* argutite (GeO2), point defect Ag(Ge), total spin moment of 1 μB in the 0 charge state and 2 μB in the -1 charge state: r²SCAN ΔQ (0/-1) 1.02 amu^½ Å, largest atomic displacement between the 0 and -1 charge states 0.08 Å
* c-In2O3, O(i)–W(In), charge +3, C1 symmetry, local vibrational mode: the only one found about its light atoms, mainly a stretch of O-O: RPBE at r2SCAN's lattice (remark: its lab check passed, but had no case like this) ω_harm 886 cm-1
* reaction in which aqueous H2O2 retains its O–O bond while splitting the Ta–N bond of a TaO(OH)2-NHTaO(OH)2 cluster mimicking an oxidized tantalum nitride surface, with 3 extra explicit water molecules and 1 M etchant, route where the new group first attaches to the metal: ωB97M-V/C-PCM//B3LYP-D4 (remark: this method missed its lab check; includes the metal's uptake of water; the metal may hold too few waters; forms with a further bridge, which can be much lower, were left out) G(reactant complex) − G(separated reactants) at 25 °C -124.6 kJ/mol, ΔG of TS1 for Ta-O bond formation at 25 °C with respect to the separate reactants -123.1 kJ/mol, ΔG for forming the first intermediate, with the bond unbroken and a new non-water ligand on the metal, from the separate reactants at 25 °C -151.6 kJ/mol, second-intermediate free energy referenced to the free reactants (bond not yet broken, entering group other than water bonded to the metal, 25 °C) -147.0 kJ/mol, G_rel of the 3rd TS (Ta-N bond-breaking step, T = 25 °C, zero at isolated reactants) -108.9 kJ/mol
* polar Pca2_1 Hf0.5Zr0.5O2(001) slab between the (110) faces of two tungsten electrodes shorted together, 8-cation-plane ordered alloy film, W (bcc) strained to match, abrupt contacts, up-polarized single-domain state, P vs. cubic fluorite, top contact with 1/2 added H per terminal cation: LDA on r2SCAN+rVV10 geometries (remark: not checked against measurements) change in the top electron barrier on going from the stoichiometric to the off-stoichiometric interface -0.14 eV
* gaseous MnCp(CO)(PH3)⁺, sextet, cation of: carbonyl(cyclopentadienyl)(phosphine)manganese: ωB97X-D3(BJ) (remark: a ground state's spin is unsure) minimum Mn–C distance between central atom and ligand 2.305 Å, longest Mn–C distance from the central atom to a ligand 2.406 Å, manganese–phosphorus distance 2.530 Å, C–Mn–Cp(centroid) angle 119 °, θ_C-Mn-P 103 °, angle at Mn between the Cp ring center and P 138 °
* Ni (Fm-3m, #225), (501) surface, miscut from (100), without reconstruction: LDA on rescaled PBEsol geometries (remark: not checked against measurements) work function 5.10 eV; vs expt.: Ni (Fm-3m): work function = 5.01 eV (outgassed surface, photoelectric threshold)
* reaction NiCp(NO)* → Ni(cyclo[CCHCHCHCH])(NO)* + H* on Si-terminated NiSi2(111) precovered with 7.8 H per nm², surface cell area 1.15 nm²: rev-vdW-DF2 (remark: this method missed its lab check on clean surfaces' barriers; the layer rearranges into a higher form than its reference, and a lower one may exist; the surface itself rearranges) activation energy from the adsorbed reactant 1.50 eV
* a-InZnO (In:Zn = 2:1), O atom (bonded to 4 In at 2.16 to 2.36 Å), sample 6, generated by quenching, no defect introduced: r2SCAN with semicore states (remark: such values missed their lab check; a learned potential made the glass) ¹⁷O quadrupole coupling constant (C_Q) -2.07 MHz
* (10-10) LaCl3 surface, top La atom (originally bonded to 8 Cl) carrying 2 NMe2 (the surface has 2 Cl fewer), 1.96 nm² surface cell: r2SCAN+rVV10 net Bader charge on the La atom 2.11 e, total ligand charge by Bader partitioning -1.22 e, outward displacement of the La atom 0.17 Å, bond length from the La atom to its nearest bonded surface atom 2.94 Å, number of bonds still linking the La atom to the surface 6
* unsupported 6-cation-layer Hf0.5Zr0.5O2 (-111) slab cleaved from the monoclinic P21/c phase, 2×1 cell with Hf and Zr in alternating planes, unpassivated surfaces, 2 La replacing Hf and 1 O vacancy per 88-Å² cell, dopants centrally placed: r2SCAN+rVV10 (remark: not checked against measurements; the k-mesh can miss a band edge) ionisation energy on the higher-vacuum-level side 6.89 eV, IP (surface with the lower vacuum level) 6.56 eV, higher-vacuum-level-side electron affinity 3.09 eV, electron affinity of the surface with the lower vacuum level 2.76 eV, calculated VBM–CBM gap (counting any surface states) 3.80 eV
* diamond-cubic Ge (Fd-3m, #227), O(i)–Al(Ge), most favourable atomic arrangement for each defect charge: r²SCAN charge-state -1 relaxation volume, Fermi level pinned to the valence band edge 15.7 Å^3, trace of the relaxation volume tensor for q = -1, EF at the CBM 8.3 Å^3, (dE_f/dε_∥)_min over orientations, (001) biaxial strain, tension positive, q = -1, EF = E_VBM -93 meV/%, biaxial strain coefficient of the defect formation energy ((001) plane, tensile positive), highest value over all orientations, charge state -1, Fermi energy at the valence-band edge -91 meV/%, dE_f/dε for uniaxial stress ∥ [110] (ε > 0 in tension, q = -1, EF = E_VBM, min. over orientations) -80 meV/%, maximum strain derivative of the defect formation energy over orientations, uniaxial tension along [110], charge state -1, Fermi level at the VBM -11 meV/%
* clean (111)-oriented Cu2O surface, surface Cu atom (bonded to H and O, and to C of the adsorbate; 0.6 Å below the adsorbate-free surface's top heavy atom) beside reacted AlEt3 (split into C4H10Al (on Cu and O) and C2H5O (with O from the slab, with no bond to the surface)), adsorbed at an areal density of 0.81/nm²: r2SCAN on r2SCAN+rVV10 geometries (remark: another termination may be more stable; the surface is metastable, as it has a lower form; other products may be lower) Bader charge on Cu in the ground state 0.53 e, Bader charge of Cu with the core hole (hole charge included) 1.06 e
* aqueous cleavage of the Si-Si bond of SiF-Si at a corner of a ten-atom cage cut from silicon and capped with H, as on a (111) face (a cluster model of silicon) by HF with H3O⁺, 3 extra explicit H2O, [preassociated etchant] = 1 M, associative mechanism: LC-ωPBE-D3(BJ)/SMD//B3LYP-D4 (remark: this method missed its lab check; the change with temperature is unreliable) log10 of the reaction rate per bond in 1/s from the Eyring equation at 80 °C with the preassociated etchant complex at 1 M -10.0
* wurtzite GaN, F(i)–F(i), charge -1, Cs symmetry, atom: the defect's F with the longer distance to its nearest Ga, with 3 Ga and 1 N as neighbours: r²SCAN ωE (stiffest axis, all other atoms clamped) 484 cm-1, Einstein-oscillator wavenumber ν̃_E for one atom vibrating along its second-stiffest axis in an otherwise rigid lattice 363 cm-1, ν̃_E (softest axis, all other atoms fixed) 303 cm-1
* entrance-channel complex of the gas-phase SiHCl2OH + H2O → SiHCl(OH)2 + HCl protolysis, S = 0: r2SCAN-D4//ωB97X-D3(BJ) (remark: not checked against measurements) H − H(separated reactants) at 298 K -31.0 kJ/mol
* hydroxylated m-ZrO2(-111) slab with 4.5 bridge-bonded OH per nm² of surface, C atom (bonded to 3 H and Al; C-Al 1.97 Å) of intact adsorbed AlMe2Cl, adsorbed at an areal density of 0.75/nm²: r2SCAN ΔSCF on r2SCAN+rVV10 geometries (remark: its lab check passed, but had no case like this; partly dissociated, with a bond stretched by over 18%; a bond of the surface opens) BE(C 1s) relative to E_vac of the surface prior to adsorption (single-line experimental calibration) 287.80 eV